crystal; space group; system; functional; remark; result
zinc-blende GaP; F-43m, #216; tin dopant on a phosphorus site, charge 0, spin 1/2, about C1 symmetry, nucleus: Ga with 3 P at 2.35 to 2.36 Å and 1 Sn at 2.52 Å, 2.52 Å from the atom with the most spin; HSE06 hybrid DFT; -; "spin density integrated over the atom's Voronoi cell 0.004 electrons; site-projected net spin of s character (PAW sphere) -0.003 electrons; p contribution to the site's PAW-sphere spin magnetisation -0.004 electrons; Nd↑ − Nd↓ in the atom's PAW sphere 0.006 electrons"
diamond cubic Si; Fd-3m, #227; substitutional tungsten, charge -1, spin 1/2, about D2d symmetry, nucleus: Si with 4 Si at 2.35 to 2.36 Å, 5.95 Å from the atom with the most spin, mean of 4 alike; PBEsol on HSE06 geometries; -; spin density integrated over the atom's Voronoi cell 0.006 electrons
zinc-blende InP; F-43m; Au on In's site, charge +1, spin 3/2, about Td symmetry, nucleus: P with 4 In at 2.56 Å, 10.54 Å from the atom with the most spin, mean of 12 alike; PBEsol on HSE06 geometries; "the ground state is unsure; a mean over unlike nuclei or directions; not a gapped ground state in this method"; spin density integrated over the atom's Voronoi cell 0.013 electrons
HfZrO4; Pc, #7; defect pair of a fluorine dopant on an oxygen site and a titanium dopant on a hafnium site, polar orthorhombic phase, Hf and Zr in alternate (001) planes, charge 0, spin 1/2, on the O site with 2 Hf and 1 Zr at a mean 2.11 Å, about C1 symmetry, nucleus: Hf with 7 O at 2.02 to 2.29 Å, 3.72 Å from the atom with the most spin; DD-PBE0 on HSE06 geometries; -; spin density integrated over the atom's Voronoi cell 0.002 electrons
4H-SiC; -; defect pair of a gallium dopant on a silicon site and a titanium dopant on a silicon site, 4H polytype, charge 0, spin 1/2, on the hexagonal site of Si and the quasi-cubic site of Si, about Cs symmetry, nucleus: C with 4 Si at 1.87 to 1.89 Å, 2.99 Å from the atom with the most spin, mean of 2 alike; r2SCAN on HSE06 geometries; probably depends on the cell's size; spin density integrated over the atom's Voronoi cell 0.025 electrons
m-HfO2; -; defect pair of a zirconium dopant on a hafnium site and hydrogen at an interstitial site, charge 0, spin 1/2, about C1 symmetry, nucleus: Hf with 7 O at 2.04 to 2.26 Å, 5.67 Å from the atom with the most spin; HSE06 hybrid DFT; this charge is never the stable one; "spin density integrated over the atom's Voronoi cell 0.003 electrons; Nd↑ − Nd↓ in the atom's PAW sphere 0.003 electrons"
monoclinic ZrO2; P21/c; Mg on Zr's site next to Y on Zr's site, charge 0, spin 1/2, about C1 symmetry, nucleus: Zr with 7 O at 2.06 to 2.32 Å, 2.32 Å from the atom with the most spin; r2SCAN on HSE06 geometries; -; spin density integrated over the atom's Voronoi cell -0.005 electrons
diamond-cubic Ge; Fd-3m, #227; defect pair of substitutional gallium and a germanium vacancy, at the measured lattice, charge 0, spin 1/2, about Cs symmetry, nucleus: Ga with 3 Ge at 2.42 to 2.43 Å, part of the defect, 3.98 Å from the atom with the most spin; PBEsol on HSE06 geometries; sensitive to the k-mesh; spin density integrated over the atom's Voronoi cell 0.012 electrons